DFT results

rVV10 run on GaAlSe2 (P-6m2) finished: ΔEf = -0.63 eV/atom